Calculated properties

| Formula | Symmetry | System | Theory | Remark | Result |
|---|---|---|---|---|---|
| 4H-SiC:In (P63mc, [In] = 3.0×10²¹ cm⁻³, 6.25% of C sites) | - | r2SCAN cell dimensions of the dopant-free crystal, periodic neutral dopants, h site 4-fold coordinated by Si, local point group 3m, spin-orbit effects excluded | TASK on r2SCAN geometries | not checked against measurements; another form is close in energy, and other methods may prefer it | computed mean energy of the lowest minority-spin impurity band in the gap (above the valence band edge) 0.40 eV; computed bottom of the lowest minority-spin impurity band in the gap (above the valence band edge) -0.04 eV; computed top of the lowest minority-spin impurity band in the gap (above the valence band edge) 0.77 eV; electron occupation of the lowest spin-down (minority) impurity band in the gap 100 %; share on In of the lowest minority-spin impurity band in the gap 18 %; weight of the lowest minority-spin in-gap impurity band on the atoms neighboring In 28 % |
| pristine Ru(0001) compared to a-HfO2 with a surface OH density of 6.7 per nm² | - | initial uptake of trichloro(cyclopentadienyl)hafnium after the inhibitor (dimethylamino)trimethylsilane (100 Pa; a layer with a one-molecule gap in each cell wherever it stays), gas-phase precursor at a pressure of 10 Pa | transition-state theory on optB88-vdW//r2SCAN+rVV10 (no better than guessing on published processes) | r2SCAN+rVV10 missed its lab check on sticking probabilities; first steps on ideal surfaces, not a film's selectivity; one patch of a glass that a learned potential made; the limits are for a further step that takes 1 s or no time; this approach missed its lab check on selectivity; uptake on HfO2 is rough; uptake on Ru(0001) may be too high | lower limit of log10 r_uptake(Ru(0001)) − log10 r_uptake(HfO2) at 150 °C 0.0; log10(uptake rate on Ru(0001) / uptake rate on HfO2) at 150 °C, upper limit 2.5 |
| gas-phase dissociative electron attachment e⁻ + HfMe(NMe2) → HfMe⁻ + NMe2 | - | - | CCSD(T)//ωB97X-D3(BJ) | not checked against measurements; the spin-orbit correction may lower a closed shell slightly too much | reaction threshold energy from thermochemistry at 0 K 3.99 eV |
| SiH3CH3* dissociation to CH3* + SiH3* on Si-terminated MoSi2(112) (tetragonal phase) | - | - | optB88-vdW//rev-vdW-DF2 | not checked against measurements | reaction energy for separately adsorbed reactants and products -1.08 eV |
| polar orthorhombic (Pca21) ZrO2 with Ga on 6.25% of the cation sites, Sc on 6.25% of the cation sites and compensating vacancies on 3.12% of the O sites | - | stress-free, one quasi-random Zr28Ga2Sc2O62 cell, lowest unconstrained path found for polarization reversal in 32 formula units | HSE06 on r2SCAN+rVV10 geometries | not checked against measurements; the polar phase is strongly distorted | ΔE_sw (switching barrier) 46.0 meV per formula unit |
| the aqueous cleavage of the Si-O bond of Si(CH2Cl)(OH)2-OSiH3 (a cluster model of a low-k film or a silane's monolayer) by acid hydrolysis with H3O⁺ | - | 3 further explicit waters, etchant at 1 mol/L, associative path | r2SCAN-D4/SMD//B3LYP-D4 | this method missed its lab check; the change with temperature is unreliable; probably too high, as the hydronium must stay beside the bond | per-bond log10 TST rate (rate in s⁻¹) for 1 M etchant at T = 80 °C -1.9; per-bond log10 TST rate (rate in s⁻¹) for 1 M etchant at T = 160 °C -1.2 |
| elemental silicon | Fd-3m | periodically ordered alloy containing 1 Pb_Si per 16 Si lattice sites, Si15Pb (F-43m), uncharged cell, pure shear stress on (111) along [11-2], other stresses zero | RPBE | not checked against measurements; earlier instabilities weren't tested | τ_ideal (true shear stress, first peak) 6.30 GPa; γ_eng at τ_peak 28 %; change in ideal shear strength relative to the pure host -19.3 % |
| O vacancy near the amorphous Al2O3/amorphous InGa3Zn2O8 interface | - | a-InGa3Zn2O8 side, 5.0 Å from interface 1, local coordination 2 Ga + 2 Zn | r2SCAN meta-GGA | one site in one model; one charge is only metastable; the glass itself may hold the carrier; includes a wider rearrangement of the stack; not converged with the cell's size; a lower structure may be missing; the same calculation in HSE06 missed its lab check | +2/+1 CTL referenced to the VBM of amorphous InGa3Zn2O8 1.95 eV |
| amorphous InGaZnO4 | - | O atom (bonded to 1 In, 1 Ga and 1 Zn; 2.75 Å from the defect) at an O vacancy holding one H (charge +1; as H on metal; the missing O was bonded to 3 In and 1 Zn; nearest metals Zn at 1.9 Å, In at 2.0 Å, In at 2.4 Å, In at 2.4 Å and Ga at 3.5 Å) | LAK on r2SCAN geometries | such values missed their lab check; a learned potential made the glass | ¹⁷O quadrupole coupling constant (C_Q) 4.02 MHz |
| cubic platinum dialuminide | Fm-3m | off-center O_Al | RPBE + defect scattering theory | not checked against measurements; a host atom left its site as it relaxed; spin-orbit coupling would change it | specific residual resistivity (dilute limit) 13.9 μΩ cm per at.% |
| gas-phase dissociative ionization e⁻ + MoCpH(CO) → MoCpH + CO⁺ + 2 e⁻ | - | - | ωB97M-V//ωB97X-D3(BJ) | not checked against measurements; a ground state's spin is unsure | reaction threshold energy from thermochemistry at 0 K 15.89 eV |
| Rh(CH3NC(CH3)NCH2)(CO)2* → Rh(CO)2* + CH3NC(CH3)NCH2* on Rh(111) | - | - | rev-vdW-DF2 | this method missed its lab check; a bond is so stretched that an adsorbate may be little more than its pieces; a ligand is bound by another atom than usual | barrier height from the adsorbed reactant to the transition state 0.38 eV |